* Y₂Pd₂Au (P4/mbm, tetragonal), (100) surface, 11.1 Å thick layer: rMS-RPBEl (remark: doubtful: it includes the strain energy of another functional's geometry) specific surface energy 1.18 J/m²